Formula & System & Method & Remark & Adsorption energy of the intact molecule, negative when bound [eV] \\
\hline
OH-terminated amorphous SiO2 (4.1 OH nm⁻²) & (cyclopentadienyl)indium adsorbed, 1.45 nm² cell & rev-vdW-DF2//r²SCAN+rVV10 & not checked against measurements; one patch of a glass that a learned potential made; the reference surface relaxed to a lower form; the slab has a lower form & -0.80 \\